Simulation summary

Task: estimate the r2SCAN meta-GGA result for La on Mg's site in MgZn7Se8 (F-43m) (an ordered alloy).
Answer: distance between La and its nearest neighbor Se in the +1 charge state 2.79 Å and La dopant offset from the lattice site at q = +1 0.78 Å